{"compound": "SrTiO3 (perovskite)", "system": "(001) film at +1% biaxial strain, space group Ima2", "method": "r2SCAN+rVV10", "remark": "not checked against measurements", "strain-induced energy change ΔE from the zero-stress state [meV per formula unit]": 8.6, "mean in-plane stress σ∥ (tension positive) [GPa]": 2.4}
{"compound": "perovskite SrTiO3 with 1 Sr replaced by Ba in a supercell of 4 formula units", "system": "(110) film at -2% biaxial strain, space group Pmm2", "method": "DFT-LDA", "remark": "not checked against measurements; for one orientation of the dopants", "strain-induced energy change ΔE from the zero-stress state [meV per formula unit]": 54.9, "mean in-plane stress σ∥ (tension positive) [GPa]": -7.9}
{"compound": "Si-substituted anatase TiO2 (1 Si on Ti sites per 8 formula units)", "system": "(001) film at +2% biaxial strain, space group P-42m", "method": "r2SCAN+rVV10", "remark": "not checked against measurements", "strain-induced energy change ΔE from the zero-stress state [meV per formula unit]": 26.8, "mean in-plane stress σ∥ (tension positive) [GPa]": 6.4}
{"compound": "Y-doped rutile TiO2 with 2 Y replacing Ti and 1 O vacancy per 8 formula units", "system": "lowest arrangement found, (110) film clamped to the lattice of MoO2, space group C2", "method": "DFT (PBEsol)", "remark": "not checked against measurements; the rutile cell is partly reconstructed; functionals give different space groups; for one orientation of the dopants", "strain-induced energy change ΔE from the zero-stress state [meV per formula unit]": 209.6, "mean in-plane stress σ∥ (tension positive) [GPa]": -1.5, "in-plane strain εa imposed through the basal lattice constant (tensile > 0) [%]": 2.06, "in-plane lattice-mismatch strain via c (negative if compressive) [%]": -11.12}
{"compound": "Zr-substituted anatase TiO2 (1 Zr on Ti sites per 8 formula units)", "system": "(101) film at 0% biaxial strain, space group P-42m", "method": "DFT (PBEsol)", "remark": "not checked against measurements", "strain-induced energy change ΔE from the zero-stress state [meV per formula unit]": 0.0, "mean in-plane stress σ∥ (tension positive) [GPa]": 0.0}
{"compound": "Sn-substituted anatase TiO2 (1 Sn on Ti sites per 8 formula units)", "system": "(001) film at +2% biaxial strain, space group P2", "method": "DFT (PBEsol)", "remark": "not checked against measurements", "strain-induced energy change ΔE from the zero-stress state [meV per formula unit]": 23.2, "mean in-plane stress σ∥ (tension positive) [GPa]": 5.2}
{"compound": "Al-doped rutile TiO2 with 2 Al replacing Ti and 1 O vacancy per 8 formula units", "system": "lowest arrangement found, (101) film at -1% biaxial strain, space group P1", "method": "r2SCAN+rVV10", "remark": "not checked against measurements", "strain-induced energy change ΔE from the zero-stress state [meV per formula unit]": 6.5, "mean in-plane stress σ∥ (tension positive) [GPa]": -3.6}
{"compound": "rock-salt MgO supercell with 2 of its 16 Mg atoms replaced by Be", "system": "one quasi-random cell, (001) film clamped to the lattice of VN, space group P1", "method": "DFT-LDA", "remark": "not checked against measurements", "strain-induced energy change ΔE from the zero-stress state [meV per formula unit]": 17.6, "mean in-plane stress σ∥ (tension positive) [GPa]": -7.4, "applied biaxial strain (positive for tension) [%]": -2.26}
{"compound": "rock-salt MgO with 4 Be for Mg in 16 formula units", "system": "one quasi-random cell, (001) film at -1% biaxial strain, space group P1", "method": "DFT-LDA", "remark": "not checked against measurements", "strain-induced energy change ΔE from the zero-stress state [meV per formula unit]": 3.1, "mean in-plane stress σ∥ (tension positive) [GPa]": -2.9}
{"compound": "SrSnO3 (perovskite)", "system": "(001) film at 0% biaxial strain, space group Pnma", "method": "r2SCAN+rVV10", "remark": "not checked against measurements", "strain-induced energy change ΔE from the zero-stress state [meV per formula unit]": 0.0, "mean in-plane stress σ∥ (tension positive) [GPa]": 0.1}
{"compound": "TiO2 in its rutile form", "system": "(101) film clamped to the lattice of RuO2, space group P21/c", "method": "DFT-LDA", "remark": "not checked against measurements", "strain-induced energy change ΔE from the zero-stress state [meV per formula unit]": 15.2, "mean in-plane stress σ∥ (tension positive) [GPa]": -5.3, "in-plane strain εa imposed through the basal lattice constant (tensile > 0) [%]": -2.67, "in-plane lattice-mismatch strain via c (negative if compressive) [%]": 5.42}
{"compound": "KNbO3 (perovskite)", "system": "(001) film at -1% biaxial strain, space group Cm", "method": "DFT (PBEsol)", "remark": "not checked against measurements; functionals give different space groups", "strain-induced energy change ΔE from the zero-stress state [meV per formula unit]": 4.9, "mean in-plane stress σ∥ (tension positive) [GPa]": -1.4}
{"compound": "rutile-phase TiO2 with 1 substitutional Sn on the Ti sublattice per 8-formula-unit supercell", "system": "(110) film clamped to the lattice of IrO2, space group P1", "method": "DFT-LDA", "remark": "not checked against measurements", "strain-induced energy change ΔE from the zero-stress state [meV per formula unit]": 127.6, "mean in-plane stress σ∥ (tension positive) [GPa]": 5.8, "in-plane strain εa imposed through the basal lattice constant (tensile > 0) [%]": -3.01, "in-plane lattice-mismatch strain via c (negative if compressive) [%]": 6.32}
{"compound": "Ruddlesden-Popper-type Sr3Ti2O7", "system": "(001) film clamped to the lattice of SrMoO3, space group Cmc21", "method": "DFT (PBEsol)", "remark": "not checked against measurements; functionals give different space groups", "strain-induced energy change ΔE from the zero-stress state [meV per formula unit]": 71.3, "mean in-plane stress σ∥ (tension positive) [GPa]": 3.8, "applied biaxial strain (positive for tension) [%]": 1.67}
{"compound": "rutile-phase TiO2 with 1 substitutional Ge on the Ti sublattice per 8-formula-unit supercell", "system": "(110) film at 0% biaxial strain, space group C2/m", "method": "r2SCAN+rVV10", "remark": "not checked against measurements; for one orientation of the dopants", "strain-induced energy change ΔE from the zero-stress state [meV per formula unit]": 0.0, "mean in-plane stress σ∥ (tension positive) [GPa]": 0.0}
{"compound": "Ruddlesden-Popper Sr3Ti2O7", "system": "(001) film at +1% biaxial strain, space group Fmm2", "method": "DFT (PBEsol)", "remark": "not checked against measurements; its symmetry isn't settled", "strain-induced energy change ΔE from the zero-stress state [meV per formula unit]": 28.4, "mean in-plane stress σ∥ (tension positive) [GPa]": 2.8}
{"compound": "Al-doped rutile TiO2 with 2 Al replacing Ti and 1 O vacancy per 16 formula units", "system": "lowest arrangement found, (110) film clamped to the lattice of RuO2, space group Cm", "method": "r2SCAN+rVV10", "remark": "not checked against measurements; the rutile cell can't hold a distortion that may lower it; for one orientation of the dopants", "strain-induced energy change ΔE from the zero-stress state [meV per formula unit]": 92.1, "mean in-plane stress σ∥ (tension positive) [GPa]": 6.2, "in-plane strain εa imposed through the basal lattice constant (tensile > 0) [%]": -2.24, "in-plane lattice-mismatch strain via c (negative if compressive) [%]": 5.62}
{"compound": "BaTiO3 (perovskite)", "system": "(001) film at +3% biaxial strain, space group Amm2", "method": "DFT (PBEsol)", "remark": "not checked against measurements", "strain-induced energy change ΔE from the zero-stress state [meV per formula unit]": 40.8, "mean in-plane stress σ∥ (tension positive) [GPa]": 3.5}
{"compound": "perovskite SrTiO3 with 4 Ca for Sr in 8 formula units", "system": "one quasi-random cell, (001) film at -3% biaxial strain, space group P42mc", "method": "DFT (PBEsol)", "remark": "not checked against measurements; the perovskite cell's tilts and polarity may come from its cation order; for one orientation of the dopants", "strain-induced energy change ΔE from the zero-stress state [meV per formula unit]": 71.3}
{"compound": "BaTiO3 (perovskite)", "system": "(001) film clamped to the lattice of SrRuO3, space group P4mm", "method": "DFT-LDA", "remark": "not checked against measurements", "strain-induced energy change ΔE from the zero-stress state [meV per formula unit]": 39.1, "mean in-plane stress σ∥ (tension positive) [GPa]": -5.8, "applied biaxial strain (positive for tension) [%]": -2.12}
{"compound": "TiO2 in its rutile form", "system": "(111) film clamped to the lattice of WO2, space group C2/c", "method": "DFT (PBEsol)", "remark": "not checked against measurements", "strain-induced energy change ΔE from the zero-stress state [meV per formula unit]": 77.6, "mean in-plane stress σ∥ (tension positive) [GPa]": 6.7, "in-plane strain εa imposed through the basal lattice constant (tensile > 0) [%]": 6.46, "in-plane lattice-mismatch strain via c (negative if compressive) [%]": -5.80}
{"compound": "Ruddlesden-Popper-type Ca3Ti2O7", "system": "(001) film at +2% biaxial strain, space group Cmc21", "method": "r2SCAN+rVV10", "remark": "not checked against measurements", "strain-induced energy change ΔE from the zero-stress state [meV per formula unit]": 78.3, "mean in-plane stress σ∥ (tension positive) [GPa]": 4.0}
{"compound": "rutile TiO2 with 1 Mg for Ti and 1 O vacancy in 8 formula units", "system": "lowest arrangement found, (101) film clamped to the lattice of MoO2, space group P1", "method": "DFT (PBEsol)", "remark": "not checked against measurements; for one orientation of the dopants", "strain-induced energy change ΔE from the zero-stress state [meV per formula unit]": 58.8, "mean in-plane stress σ∥ (tension positive) [GPa]": 7.6, "in-plane strain εa imposed through the basal lattice constant (tensile > 0) [%]": 5.12, "in-plane lattice-mismatch strain via c (negative if compressive) [%]": -6.73}
{"compound": "anatase TiO2", "system": "(001) film at -1% biaxial strain, space group I41/amd", "method": "r2SCAN+rVV10", "remark": "not checked against measurements", "strain-induced energy change ΔE from the zero-stress state [meV per formula unit]": 6.4, "mean in-plane stress σ∥ (tension positive) [GPa]": -3.0}
{"compound": "rutile-phase TiO2 with 1 substitutional Sn on the Ti sublattice per 8-formula-unit supercell", "system": "(101) film clamped to the lattice of MoO2, space group P1", "method": "DFT (PBEsol)", "remark": "not checked against measurements; for one orientation of the dopants", "strain-induced energy change ΔE from the zero-stress state [meV per formula unit]": 56.6, "mean in-plane stress σ∥ (tension positive) [GPa]": 7.5, "in-plane strain εa imposed through the basal lattice constant (tensile > 0) [%]": 4.82, "in-plane lattice-mismatch strain via c (negative if compressive) [%]": -6.74}
{"compound": "CaZrO3 (perovskite)", "system": "(001) film at -1% biaxial strain, space group P21/m", "method": "DFT-LDA", "remark": "not checked against measurements", "strain-induced energy change ΔE from the zero-stress state [meV per formula unit]": 12.6, "mean in-plane stress σ∥ (tension positive) [GPa]": -3.3}
{"compound": "TiO2 in its rutile form", "system": "(110) film strained 25% of the way to the lattice of SnO2, space group Ima2", "method": "DFT-LDA", "remark": "not checked against measurements; its symmetry isn't settled", "strain-induced energy change ΔE from the zero-stress state [meV per formula unit]": 31.0, "mean in-plane stress σ∥ (tension positive) [GPa]": 8.1, "in-plane strain εa imposed through the basal lattice constant (tensile > 0) [%]": 0.95, "in-plane lattice-mismatch strain via c (negative if compressive) [%]": 2.34}
{"compound": "SrHfO3 (perovskite)", "system": "(001) film at -3% biaxial strain, space group I4/mcm", "method": "DFT (PBEsol)", "remark": "not checked against measurements; its symmetry isn't settled", "strain-induced energy change ΔE from the zero-stress state [meV per formula unit]": 115.5, "mean in-plane stress σ∥ (tension positive) [GPa]": -7.8}
{"compound": "Al-doped rutile TiO2 with 2 Al replacing Ti and 1 O vacancy per 8 formula units", "system": "lowest arrangement found, (101) film clamped to the lattice of SnO2, space group P1", "method": "DFT (PBEsol)", "remark": "not checked against measurements", "strain-induced energy change ΔE from the zero-stress state [meV per formula unit]": 147.1, "mean in-plane stress σ∥ (tension positive) [GPa]": 11.6, "in-plane strain εa imposed through the basal lattice constant (tensile > 0) [%]": 4.86, "in-plane lattice-mismatch strain via c (negative if compressive) [%]": 8.95}
{"compound": "perovskite SrTiO3", "system": "(111) film clamped to the lattice of SrNbO3, space group Cc", "method": "DFT (PBEsol)", "remark": "not checked against measurements", "strain-induced energy change ΔE from the zero-stress state [meV per formula unit]": 96.9, "mean in-plane stress σ∥ (tension positive) [GPa]": 8.3, "applied biaxial strain (positive for tension) [%]": 2.99}
{"compound": "rock-salt MgO supercell with 1 of its 16 Mg atoms replaced by Be", "system": "(111) film at -2% biaxial strain, space group Cm", "method": "DFT-LDA", "remark": "not checked against measurements", "strain-induced energy change ΔE from the zero-stress state [meV per formula unit]": 15.7, "mean in-plane stress σ∥ (tension positive) [GPa]": -8.0}
{"compound": "Ruddlesden-Popper-type Ca2TiO4", "system": "(001) film at 0% biaxial strain, space group Pbca", "method": "DFT-LDA", "remark": "not checked against measurements", "strain-induced energy change ΔE from the zero-stress state [meV per formula unit]": 0.1, "mean in-plane stress σ∥ (tension positive) [GPa]": 0.0}